PBEsol on r²SCAN geometries gives interstitial B (0.6 Å outside the electrode's outer plane; nearest its centre are B at 0.0 Å, Al at 2.1 Å and Al at 2.1 Å) in a stack of monoclinic HfO2(001) between Ti3AlC(001) electrodes (remark: atoms' shifts narrowly missed their lab check; one small model of the interface; the stack's own moments are left out) a mean initial-state Al 2p core-electron binding energy shift (ΔCEBE) induced by the defect on 2 atoms lying 2.1 Å from its centre of -0.11 eV, a defect-induced initial-state Ti 2p CLS of a single atom at 2.2 Å from the centre of the defect of -0.21 eV, a defect-induced initial-state Ti 2p CLS of a single atom at 2.3 Å from the centre of the defect of -0.17 eV, a defect-induced initial-state Ti 2p CLS of a single atom at 2.4 Å from the centre of the defect of -0.07 eV, a defect-induced initial-state Hf 4f CLS of a single atom at 2.6 Å from the centre of the defect of -0.07 eV and a defect-induced initial-state O 1s CLS of a single atom at 2.9 Å from the centre of the defect of -0.31 eV. optB88-vdW//rev-vdW-DF2 predicts that NO adsorbed on a (110) molybdenum surface already carrying 2.3 acetylacetonate groups per square nanometer (1.75 nm² cell, acac: acetylacetonate) (remark: the same calculation in rev-vdW-DF2 missed its lab check on clean surfaces; the layer has a lower arrangement that the search missed) has a surface binding energy of the adsorbate, Eb (negative if bound) of -3.58 eV. r²SCAN-D4//ωB97X-D3(BJ) predicts that gaseous MoBrCl3 (remark: the singlet is spin-contaminated, so the true gap may be twice this) has a singlet–triplet gap (ES − ET) of 42.0 kJ/mol. HSE06 on r²SCAN geometries gives a Ga atom (bonded to 4 O; 3.84 Å from the defect) at an O vacancy holding one H (charge +1; as H on metal; the missing O was bonded to 2 In and 1 Ga; nearest metals Ga at 1.9 Å, In at 2.3 Å, In at 2.3 Å, Zn at 3.0 Å and In at 3.7 Å) in non-crystalline In–Ga–Zn oxide with [In]:[Ga]:[Zn] = 1:2:1 (remark: such values missed their lab check; a learned potential made the glass) a C_Q (e²qQ/h) of ⁷¹Ga of 12.0 MHz. DFT (r2SCAN) gives interface diffusion of P along the Ir(111)‖3C-SiC(111) coincidence interface (Si-terminated 3C-SiC) (commensurate 4:3 interface supercell, rotated 30°, SiC strained 1.9%/1.9%) (remark: this method missed its lab check; an idealized interface) an energy of substitutional P above the most favourable P configuration there of 0.00 eV, a relative stability of the P_Ir–V_Ir pair (energy above the most stable P state there) of 0.86 eV and an energy of the P interstitial/interstitialcy relative to the lowest-energy P configuration there of 1.71 eV. optB88-vdW//rev-vdW-DF2 predicts that the reaction NiCp(NO)* → Ni(Cp)* + NO* on Al/Ni-terminated NiAl(110) precovered with 10.7 H per nm² (0.94 nm² cell) (remark: the same calculation in rev-vdW-DF2 missed its lab check on clean surfaces' barriers; the barrier may be too high, as the path starts above the reactants' lowest state; the layer rearranges into a higher form than its reference, and a lower one may exist) has a transition-state energy referenced to the vapour-phase reactant of -1.08 eV and a change in transition-state energy from the clean surface, with both energies relative to the gas of 0.54 eV. TASK on r²SCAN geometries gives Sn-doped diamond (Fd-3m) with [Sn] = 5.5×10²¹ cm⁻³ (3.12 at.% on C sites) (neutral dopants in a periodic supercell, undoped r2SCAN lattice parameters, without SOC) (remark: not checked against measurements) a host-band free-carrier count per dopant of 0.00. PBEsol on HSE06 geometries gives an O self-interstitial adjacent to substitutional Hf on the Al site in α-Al₂O₃ (charge +2, spin 1/2, about C1 symmetry, nucleus: O with 1 O at 1.35 Å and 3 Al at 1.90 to 2.14 Å, 1.35 Å from the atom with the most spin) an isotropic part of the ¹⁷O hyperfine tensor of -6.45 MHz, an anisotropic part b of the ¹⁷O hyperfine interaction (A∥ = a_iso + 2b) of -26.1 MHz, an e²qQ/h for ¹⁷O of -15.2 MHz and an integrated spin magnetization in the atom's Voronoi volume of 0.135 electrons. rev-vdW-DF2 predicts that N(CH₃)₂* on Al/Cu-terminated η2-CuAl(001), Miller indices in the b < c < a setting has a smallest bond length between N of the adsorbate and Al of the surface of 2.09 Å, a d(C–H) in the adsorbate of 1.10 Å and a d(C–N) in the adsorbate of 1.48 Å. r²SCAN+rVV10 gives substitutional Se on the Sb site in B3 AlSb a net atomic charge of Se from Bader analysis, defect charge state +1 of -1.54 e and a net atomic charge of Se from Bader analysis, defect charge state 0 of -1.59 e. RPBE//rev-vdW-DF2 gives the reaction NiCp(NO)* → Ni(NO)* + (Cp)* on Si-terminated NiSi2(111) precovered with 15.6 Si per nm² (in-plane cell area 1.15 nm²) (remark: the surface itself rearranges; the clean surface was searched harder than the layer; only an estimate, as no saddle converged) a change in transition-state energy from the clean surface, with both energies relative to the gas of 1.12 eV. hybrid DFT (HSE06) gives an O vacancy near the interfaces of ZrO₂ over SiO₂ on Si(001) (3.7 Å deep in a-ZrO₂, measured from interface 3, the 2nd SiO₂/ZrO₂ interface, 3-fold Zr-coordinated site) (remark: one site in one model; a lower structure may be missing; this method missed its lab check; includes rebonding) an offset ΔQ of the potential energy minima in the configuration coordinate diagram, +2/0 of 14.8 amu^½ Å. PBE0-D3(BJ)/SMD//B3LYP-D4 predicts that the aqueous cleavage of the Ge-O bond of Ge(GeH3)3-OGeH3 (a cluster model of germanium's native oxide) by H2O2 (keeping its O-O bond) (3 additional explicit water molecules, 1 M etchant, associative pathway, not the lowest path found) (remark: this method missed its lab check; rough, as a constrained structure stands in for a saddle) has a maximum Gibbs energy rise from the reactants or any minimum to a later transition state at 25 °C of 113.5 kJ/mol. PBEsol on rescaled r²SCAN geometries gives an unsupported nanowire of diameter 0.64 nm with its axis along [100], made of orthorhombic Ni₂Si [Pnma] (modeled as a periodic Ni₁₀Si₅ cell of 15 atoms) (remark: not checked against measurements; partly reconstructed from the ideal cut) a per-atom excess energy E_exc vs. bulk (0 K) of 1.091 eV atom⁻¹ and a surface excess energy based on nominal area at 0 K of 2.64 J/m². r²SCAN ΔSCF on r²SCAN+rVV10 geometries predicts that a C atom (bonded to 2 H, C and S) of intact adsorbed EtSH on adsorbate-free Pd(111) (adsorbate coverage of 0.95 per nm²) (remark: its lab check passed, but had no case like this) has a C 1s core-level binding energy (CLBE, Fermi-level reference, aligned to one measured peak) of 284.98 eV. DFT (r2SCAN) gives an O atom (bonded to 1 In, 1 Ga and 1 Zn; 2.90 Å from the defect) at an O vacancy (charge 0; the missing O was bonded to 3 In and 1 Zn; nearest metals Zn at 1.9 Å, In at 1.9 Å, In at 2.1 Å, In at 2.3 Å and Ga at 3.3 Å) in non-crystalline In–Ga–Zn oxide with [In]:[Ga]:[Zn] = 2:1:3 (remark: such values missed their lab check; a learned potential made the glass) a C_Q(¹⁷O) of 4.70 MHz and an EFG asymmetry parameter η of 0.53. DFT (r2SCAN) gives a Ga atom (with a share of the trapped electrons; neighbours O at 1.86, 1.90 and 1.98 Å; nearest metal Ga at 2.43 Å; 1.47 Å from the defect) at an O vacancy (charge 0; the missing O was bonded to 2 Ga and 1 Zn; nearest metals Ga at 1.5 Å, Ga at 1.6 Å, Zn at 2.4 Å, Ga at 3.3 Å and Zn at 3.5 Å) in amorphous In-Ga-Zn oxide (In:Ga:Zn = 1:3:6) (remark: not checked against measurements; a learned potential made the glass; with the core hole its sign may differ) a Ga 1s BE shift (initial state only) vs. mean Ga BE of the defect-free film of 0.32 eV and an initial-state Ga 1s core-level binding energy shift relative to the same atom in the defect-free structure of 0.25 eV. rev-vdW-DF2 predicts that N₂H₄* dissociation to 2 NH₂* on Ir(111) with 1.9 ethylcyclopentadienyl (EtCp) per nm² (in-plane cell area 1.61 nm²) (remark: this method missed its lab check on clean surfaces' barriers; any barrier to entering the layer is left out) has a transition-state energy referenced to the vapour-phase reactant of -0.93 eV. ωB97M-V//r²SCAN+rVV10 gives the reaction N2H4(g) + C2H5* → N2H3* + C2H6(g) (exchange with a surface group; the molecule's H atom bonds to the surface group's C atom, and the rest of the molecule stays on the surface) at a surface Ga atom on otherwise clean GaN(101̄0) surface (next to an H-covered N atom, in-plane cell area 1.32 nm²) (remark: not checked against measurements) an adsorption energy before reaction (negative if bound) of -2.11 eV, a ΔE_rxn from the separated reactants to the separated products of -0.41 eV, a ΔE_rxn from the separated reactants to the adsorbed products, prior to desorption of -0.86 eV and an energy of desorption of the gaseous product of 0.45 eV. HSE06 on r²SCAN geometries gives an O atom (bonded to 2 In and 1 Ga at 1.88 to 2.11 Å) in amorphous In-Ga oxide (In:Ga = 1:2) (defect-free, quenched sample 7) (remark: such values missed their lab check; a learned potential made the glass) a C_Q(¹⁷O) of 4.15 MHz. RPBE//rev-vdW-DF2 gives the surface reaction TiBr₄* + SiCl₃* → TiBr₃* + SiBrCl₃* on the mixed Si/Ti-terminated C54-TiSi₂(131) surface (axes a < b < c) (remark: further bonds break past the saddle; the top lies below the separated reactants or products) an activation barrier with respect to the separately adsorbed reactants of 0.52 eV. optB88-vdW//rev-vdW-DF2 predicts that bond scission in Ru(CO)₅* to give Ru(CO)₄* and CO* on Ru(0001) with a pre-existing NH adlayer of density 7.5 nm⁻² (in-plane cell area 1.59 nm²) (remark: the same calculation in rev-vdW-DF2 missed its lab check on clean surfaces' barriers; the layer has a lower arrangement that the search missed) has a change in transition-state energy from the clean surface, with both energies relative to the gas of 0.18 eV. hybrid DFT (HSE06) predicts that Al on Zr's site next to Si on Zr's site in monoclinic ZrO2 [P21/c] (charge 0, spin 1/2, about C1 symmetry, nucleus: Zr with 7 O at 2.07 to 2.22 Å, 2.22 Å from the atom with the most spin) (remark: a lower, rearranged state exists; the isotropic part is numerically unsure by about 3 MHz; the isotropic part lacks core polarization) has a ⁹¹Zr principal hyperfine coupling constant of smallest magnitude of 10.5 MHz, an intermediate-magnitude principal value of the ⁹¹Zr hyperfine tensor of 11.0 MHz and an A(⁹¹Zr) principal value (largest in magnitude) of 12.9 MHz. r²SCAN+rVV10//rev-vdW-DF2 gives CH₂CHCH₂_ad on the IrAl(110) facet terminated by both Al and Ir and already bearing Al(CH₃) at a surface density of 5.9 nm⁻² (in-plane cell area 1.02 nm²) (remark: the same calculation in rev-vdW-DF2 missed its lab check on clean surfaces; it binds differently on the clean surface) an adsorption energy difference from the bare surface (positive if weaker) of 2.33 eV. r²SCAN on HSE06 geometries gives Al on Hf's site next to W on Hf's site in HfZrO4 [Pc] (polar orthorhombic phase, Hf and Zr in alternate (001) planes, charge 0, spin 1/2, about C1 symmetry) a total aluminum spin population of 0.00 electrons, a total hafnium spin population of 0.01 electrons, a total oxygen spin population of 0.21 electrons, a total tungsten spin population of 0.73 electrons and a total zirconium spin population of 0.04 electrons. DFT (PBEsol) predicts that a missing La atom adjacent to substitutional Sc on the La site in hexagonal La₂O₃ [P3̄m1] (at the global minimum of its migration energy profile) (remark: a rival form or path lies close; not checked against measurements) has a relaxation volume in charge state -3 with the Fermi level at the valence band maximum of 1.2 Å^3 and a ΔV_rel (q = -3, EF = EC) of 0.2 Å^3. LAK on r²SCAN geometries gives a Ga atom (bonded to 5 O; 2.90 Å from the defect) at interstitial H (charge -1; as a hydroxyl; nearest metals Ga at 2.4 Å, Ga at 2.5 Å, Zn at 2.8 Å, Ga at 2.9 Å and Ga at 3.0 Å) in amorphous oxide of Ga and Zn in the atomic ratio 5:1 (remark: such values missed their lab check; a learned potential made the glass; metals trap two of the electrons; includes a lasting rearrangement of the glass) a C_Q (e²qQ/h) of ⁷¹Ga of 23.1 MHz. ωB97M-V//ωB97X-D3(BJ) gives the gas-phase dissociation Ti(OMe)4(OMe2)⁺ → Ti(OMe)3(OMe2) + OCH3⁺ (rearranged) (remark: not checked against measurements) an energy change on dissociation at 0 K of 2.79 eV. r²SCAN ΔSCF on r²SCAN+rVV10 geometries gives a C atom (in C3H7O; bonded to 3 H and C; one of 2 alike) of reacted iPrOH (split into C3H7O (on Ta) and H (on Ta)) on bare θ-TaN(0001), ending in Ta (adsorbate coverage of 1.12 per nm²) (remark: not checked against measurements; the surface is metastable, as it has a lower form; other products may be lower) a core-level C 1s binding-energy shift (relative to C bonded to 3 H and C in gaseous iPrOH, a mean over 2 such atoms, after adding the adsorbate-free surface's work function) of -0.71 eV, an initial-state part of the C 1s shift (relative to C bonded to 3 H and C in gaseous iPrOH, a mean over 2 such atoms, after adding the adsorbate-free surface's work function) of 1.48 eV and a final-state (screening) part of the C 1s shift (relative to C bonded to 3 H and C in gaseous iPrOH, a mean over 2 such atoms, after adding the adsorbate-free surface's work function) of -2.19 eV. r²SCAN ΔSCF on r²SCAN+rVV10 geometries gives an O atom (in C4H10O2Sb; bonded to C and Sb; accepting an H bond from O) of the adsorbed product of the step O-H* + Sb(OEt)3 → O-Sb(OEt)2* + EtOH on α-cristobalite SiO2(101) with 4.9 single silanols per nm² (coverage 0.61 per nm²) (remark: not checked against measurements; the product may have lower forms; less sure, as electrons probably drifted into a level that the hole pulls down) a core-level O 1s binding-energy shift (relative to O bonded to C and Sb in gaseous Sb(OEt)3) of 0.23 eV and a final-state (screening) part of the O 1s shift (relative to O bonded to C and Sb in gaseous Sb(OEt)3) of -0.63 eV. hybrid DFT (HSE06) predicts that substitutional Ti on the Mg site adjacent to substitutional F on the O site in rock salt MgO (charge 0, spin 3/2, about Cs symmetry, nucleus: F with 3 Mg at 2.00 to 2.04 Å and 1 Ti at 2.28 Å, part of the defect, 2.28 Å from the atom with the most spin) (remark: in a test radical the isotropic part was over 25% off the all-electron value) has a smallest-magnitude principal value of the ¹⁹F hyperfine tensor of 182 MHz, a middle-magnitude ¹⁹F HFC tensor principal component of 208 MHz, a principal value of A(¹⁹F) with the largest magnitude of 232 MHz and a core-polarization contribution to the isotropic ¹⁹F hyperfine constant of -11.8 MHz. r²SCAN on HSE06 geometries gives the H interstitial adjacent to substitutional Ge on the Y site in cubic Y₂O₃ (charge +1, spin 1/2, on the Y site with 6 O at a mean 2.28 Å, about C1 symmetry, nucleus: O with 3 Y at 2.23 to 2.25 Å, 2.59 Å from the atom with the most spin) (remark: this charge is never the stable one; in a test radical the isotropic part was over 25% off the all-electron value) an isotropic part of the ¹⁷O hyperfine tensor of -40.5 MHz and an anisotropic part b of the ¹⁷O hyperfine interaction (A∥ = a_iso + 2b) of -12.6 MHz.